Crystal; Symmetry; System; Theory; Remark; Result
TiP-type hafnium monophosphide; -; -; r²SCAN; -; "modulus of elasticity in shear 90 GPa; Young's modulus E 226 GPa"
Na2Mg2Al(PO4)3; Iba2; -; r²SCAN; -; "theoretical density 3.42 g/cm³; ΔE vs. competing phases 40 meV per atom; E_coh 5.39 eV atom⁻¹"
Na2AgAl4Si2; I4/mmm; -; r²SCAN; -; mean atomic volume 19.8 A^3/atom
V2Mn5Co2Ga3; I4mm; -; r²SCAN; -; "modulus of elasticity in shear 75 GPa; Young's modulus E 184 GPa"
CsYCd2Te4; C2/m; -; r²SCAN+rVV10; -; "theoretical density 5.36 g/cm³; ΔE vs. competing phases 45 meV per atom; E_coh 3.29 eV atom⁻¹"
Cd2Si3Se7S; Cm; -; r²SCAN; -; "modulus of elasticity in shear 8 GPa; Young's modulus E 22 GPa"
AgMgGaSe3 (51-2); Cm; -; r²SCAN; -; surface energy per unit area 0.41 J m-2
Ga3Si6P3N16; P1; -; HSE; -; calculated lowest direct bandgap 5.91 eV
AgCu2PSe4; I-4; -; r²SCAN; -; mean atomic volume 21.9 A^3/atom
MgNb6In2; I4/mmm; -; r²SCAN; -; total magnetic moment per atom 0.00 μ_B/atom
rhombohedral neodymium oxide fluoride; -; -; HSE; 4f levels left out; calculated E_gap 6.04 eV
Cu2BeO2; I4/mmm; -; r²SCAN; -; "Fröhlich coupling constant for electrons 0.44; electron Fröhlich polaron binding energy E_pol 41.4 meV; Fröhlich polaron mass for electrons 0.767 m₀; Fröhlich coupling constant for holes 0.90; binding energy of the large hole polaron 86.3 meV; phonon-renormalized hole mass (Fröhlich polaron) 3.527 m₀"
Zr3B3N; Cmcm; -; GGA-PBEsol; -; "modulus of elasticity in shear 157 GPa; Young's modulus E 384 GPa"
K4Zn7Sn6Sb10 (41-50); R3m; -; r²SCAN; perhaps lowered by a distortion; surface energy per unit area 0.44 J m-2
Be2B2O5; Pna2_1; -; r²SCAN; -; mean atomic volume 7.1 A^3/atom
Tl2MgSnTe4; I-42m; temperature: 300; Boltzmann equation in r²SCAN+rVV10; -; "direction-averaged lattice thermal conductivity κL at 300 K from dispersion-corrected r2SCAN 0.37 W/(m K); 300 K lattice thermal conductivity (LTC) in the lowest-κ direction from r2SCAN Boltzmann transport calculations 0.27 W/(m K); ratio of κL in the most conductive direction to that in the least conductive at 300 K (Boltzmann transport, r²SCAN) 2.16; average phonon broadening relative to mode frequency at 300 K from the BTE with the r2SCAN functional 7.36 %; wave-like tunneling fraction of the lattice thermal conductivity at 300 K from the Boltzmann transport equation with r2SCAN 19.43 %"